Computed values

melt-quenched amorphous InGaZnO4 (quench rate 270 K/ps), Zn atom (bonded to 4 O; 3.00 Å from the defect) at an O vacancy holding two H (charge 0; as two H on metals; the missing O was bonded to 2 In and 1 Ga; nearest metals Ga at 1.8 Å, In at 2.3 Å, Zn at 2.8 Å, In at 2.9 Å and Zn at 3.5 Å) | DFT (r2SCAN) (remark: such values missed their lab check; a learned potential made the glass; includes a lasting rearrangement of the glass) | ⁶⁷Zn C_Q: -19.2 MHz | electric field gradient asymmetry parameter: 0.64